{"formula": "MgCdZnSe2S", "sg": "No. 1", "xc": "SevenNet-l3i5 (machine-learned potential)", "formation energy per atom [eV/atom]": -0.89}
{"formula": "W3Ta2C5", "sg": "No. 187", "xc": "PBEsol", "formation energy per atom [eV/atom]": -0.26}
{"formula": "ZrAlC2", "sg": "No. 123", "xc": "PBEsol", "formation energy per atom [eV/atom]": -0.01}
{"formula": "K3VO4", "sg": "No. 44", "xc": "LDA", "formation energy per atom [eV/atom]": -2.35}
{"formula": "In4AlAsBi4", "sg": "No. 160", "xc": "r2SCAN", "formation energy per atom [eV/atom]": -0.09}
{"formula": "KBa2SbO5", "sg": "No. 71", "xc": "GAM", "remark": "doubtful: it includes the strain energy of another functional's geometry", "formation energy per atom [eV/atom]": -1.88}
{"formula": "Li2AgAsS4", "sg": "I-42m", "xc": "r2SCAN+D4", "formation energy per atom [eV/atom]": -0.75}
{"formula": "Ti4ZnC2P", "sg": "No. 187", "xc": "HSE06", "formation energy per atom [eV/atom]": -0.90}
{"formula": "ZrV5Ga2N2", "sg": "No. 38", "xc": "optPBE-vdW", "formation energy per atom [eV/atom]": -0.73}
{"formula": "Ta3W2", "sg": "No. 139", "xc": "AM05", "remark": "doubtful: it includes the strain energy of another functional's geometry", "formation energy per atom [eV/atom]": -0.08}
{"formula": "Cs3Ta2BiO9", "sg": "No. 164", "xc": "r2SCAN", "formation energy per atom [eV/atom]": -2.11}
{"formula": "Si3C", "sg": "No. 166", "xc": "PBEsol", "formation energy per atom [eV/atom]": 0.28}
{"formula": "Ca2Fe2OS2F2", "sg": "No. 139", "xc": "r2SCAN", "formation energy per atom [eV/atom]": -2.33}
{"formula": "Hg2SnSiBi4", "sg": "No. 82", "xc": "r2SCAN", "formation energy per atom [eV/atom]": 0.19}
{"formula": "LaHfN2", "sg": "No. 166", "xc": "r2SCAN", "formation energy per atom [eV/atom]": -1.78}
{"formula": "TaZrVN3", "sg": "No. 143", "xc": "SCAN+rVV10", "remark": "doubtful: it includes the strain energy of another functional's geometry", "formation energy per atom [eV/atom]": -1.38}